Simulation summary

With DFT (r2SCAN), we obtain for half-Heusler ZrCoSb (on the lattice of ZrCoBi) a hole mass (harmonic mean over directions) of 1.251 m_e and a largest spin moment on one atom of 0.000 μB.